According to LDA, Al-site Zn in nickel aluminum oxide Ni₂AlO₄ (No. 141) (1 of 4 replaced) has a DOS within ~0.4 eV of EF of 0.542 states/eV per atom, a spin polarisation near the Fermi level of 75.75 %, a total spin magnetic moment of the cell of 10.99 μB and a maximum atom-resolved spin moment of 1.037 μB. According to r²SCAN, the barium gallium silicide Ba₅Ga₅Si (No. 187) has a DOS within ~0.4 eV of EF of 0.385 states/eV per atom. At the r2SCAN+SOC level, intermetallic SrLa₅Au₆ (No. 65) shows a DOS within ~0.4 eV of EF of 0.748 states/eV per atom. At the BEEF-vdW level, a neutral Zr vacancy (site 2 of 2) in zirconium titanium molybdenum carbide Zr₂TiMoC₄ (No. 160) (supercell size: 32 atoms) shows a DOS within ~0.4 eV of EF of 0.366 states/eV per atom. At the LDA level, the copper zinc gallium selenide CuZn₂GaSe₄ (No. 160) shows a DOS within ~0.4 eV of EF of 0.206 states/eV per atom. According to HSE, Ga substituting for Si in Pd2Si (Fm-3m) (1 in 8) has a DOS within ~0.4 eV of EF of 0.363 states/eV per atom. According to rev-vdW-DF2, intermetallic HfZrBi (No. 107) has a DOS within ~0.4 eV of EF of 0.737 states/eV per atom. At the LDA level, Mo (Im-3m) shows a DOS within ~0.4 eV of EF of 0.697 states/eV per atom. According to r²SCAN, Cu3BiSe4 (Pmn21) has a DOS within ~0.4 eV of EF of 0.626 states/eV per atom. At the r²SCAN level, As substituting for Ge in L12 Ni3Ge (Pm-3m) (25% As) (remark: doubtful: the average over energy may be far from the value at the Fermi level itself, and can even change the other way) shows a DOS within ~0.4 eV of EF of 0.614 states/eV per atom. At the GGA-PBEsol level, Se-site S (site 1 of 3) in Sc₆SbSe₅ (No. 12) (1 of 20 replaced) shows a DOS within ~0.4 eV of EF of 0.534 states/eV per atom. According to LDA, P substituting for Se in Y6Te3Se2 (C2/m) (1 in 6) has a DOS within ~0.4 eV of EF of 0.633 states/eV per atom.